formula  symmetry  method  result
SrY3Ag4  P4/mmm  r2SCAN  plasma frequency 4.63 eV; rms Fermi velocity 5.57 ×10⁵ m/s; resistivity times mean free path 13.2 ×10⁻¹⁶ Ω m²; lowest plasma frequency 4.61 eV; highest plasma frequency 4.64 eV; resistivity times mean free path along best axis 13.2 ×10⁻¹⁶ Ω m²
monoclinic Co1 S5 U2  C2/c, no. 15  r2SCAN  field gradient Vzz (Co) -1.64 ×10²¹ V/m²; field gradient's asymmetry (Co) 0.40; quadrupole coupling size (Co) 16.7 MHz; highest NQR line (Co) 3.52 MHz